compound; system; functional; remark; net spin on all the H atoms [electrons]; net spin on all the Hf atoms [electrons]; net spin on all the N atoms [electrons]; net spin on all the O atoms [electrons]
monoclinic hafnium oxide; H in an interstitial position adjacent to N in an interstitial position (H_i–N_i), defect charge -1, electron spin 1/2, point symmetry ~C1; DD-PBE0 on HSE06 geometries; this charge is never the stable one; 0.02; 0.02; 0.55; 0.41